Calculated properties

optB88-vdW//r2SCAN+rVV10 gives the reaction [C2H5S]* + Mo(CO)6 → [C2H5S]Mo(CO)5* + CO at a full inhibitor layer of ethanethiol (bound by EtSH + OH* → C2H5S* + H2O; 4.5 per nm²) on amorphous Al2O3 with 7.2 OH per nm² (1.11 nm² cell) (remark: not checked against measurements; one patch of a glass that a learned potential made; the slab has a lower form) a TS energy relative to separated reactants of 0.57 eV, an ETS − EIS, with the adsorbed state as initial state (IS) of 1.18 eV, a ΔE, separated reactants → adsorbed products of 0.18 eV and an overall reaction energy, separated reactants to separated products of 0.20 eV.
rev-vdW-DF2//r2SCAN+rVV10 gives the reaction Ru(EtCp)(dmpd) → Ru(dmpd)* + EtCp* (Ru(EtCp)(dmpd) = (2,4-dimethylpentadienyl)(ethylcyclopentadienyl)ruthenium) at a full inhibitor layer of 3-hexyne (bound by hexyne → C6H9* + ½ H2; 2.8 per nm²) on clean TiN(100) (1.78 nm² cell) (remark: not checked against measurements; a surface atom is drawn up, over an unknown barrier; from a constrained structure, not a true saddle) a TS energy relative to separated reactants of 4.58 eV, an ETS − EIS, with the adsorbed state as initial state (IS) of 5.32 eV and a change in transition-state energy on inhibition, inhibited minus uninhibited, most favourable site on each surface of 3.96 eV.